Within PET-OMAD-S (machine-learned potential), As2 Au4 Cd1 [R-3m, No. 166] is found to have an enthalpy of formation of 0.15 eV atom⁻¹.
Within HSE06 hybrid DFT, chalcopyrite AgInTe₂ (at 3 GPa) is found to have a volume change of -6.264 %.
Ba1 Cu2 In1 S1 Se3 [Cm, No. 8] was studied in HSE06 hybrid DFT, where its calculated energy gap equals 0.00 eV.
As1 Np1 Te1 [P4/nmm, No. 129] (uniaxial strain ∥ [001]: +2%) was studied in CHGNet 0.3.0 (machine-learned potential), where its volume equals 24.9 Å3/atom.
cubic PbTiO₃ was studied in GW (G0W0@r2SCAN), where its calculated energy gap equals 3.16 eV.
Cd1 Cu1 O4 Zn2 [P3m1, No. 156] was studied in r2SCAN meta-GGA, where its net magnetization equals 0.13 μB per atom.
An atomically thin sheet of ordered GeSe₀.₅Te₀.₅ (isotropic in-plane strain of -0.75%) was studied in DFT (PBEsol), where its mean nearest-neighbour (NN) spacing equals 2.598 Å, its thickness between the outermost atoms equals 2.867 Å, its minimum distance from Se to its nearest neighbors equals 2.494 Å and its d_max from Se to its first coordination shell equals 2.681 Å.
Ag2 Cr1 [I4/mmm, No. 139] was studied in MN15-L, where its density of electronic states g(E) within roughly 0.4 eV on either side of the Fermi level equals 0.326 states/eV per atom and its largest single-site spin moment (m_max) equals 4.101 μ_B.
LaZn2GaAl [Imm2] (+0.5% biaxial strain in the (001) plane) was studied in r2SCAN meta-GGA, where its volume equals 19.7 Å3/atom.
Al1 B2 N2 P1 [Imm2, No. 44] was studied in SevenNet-l3i5 (machine-learned potential), where its enthalpy of formation equals -0.56 eV atom⁻¹.
Within DFT (PBEsol), Ni1 Rh1 Ru4 [P3m1, No. 156] (at 5 GPa) is found to have a volume of 12.8 Å3/atom.
Hf5Si3 [P63/mcm] (on the lattice of Ti5Si3) was studied in r2SCAN meta-GGA, where its calculated energy gap equals 0.00 eV.
Ni1 Si2 Ti1 [Pmn2₁, No. 31] was studied in HISS+SOC, where its density of electronic states g(E) within roughly 0.2 eV on either side of the Fermi level equals 0.182 states/eV per atom.
Within SevenNet-0 (machine-learned potential), Ir1 Mo3 V4 [P4/mmm, No. 123] is found to have an enthalpy of formation of -0.28 eV atom⁻¹.
Al12 W1 [Im-3, No. 204] was studied in r2SCAN meta-GGA, where its volume equals 16.5 Å3/atom.
Within SG4, Ir7Hg [Fm-3m] (remark: doubtful) is found to have a density of electronic states g(E) within roughly 0.2 eV on either side of the Fermi level of 1.037 states/eV per atom.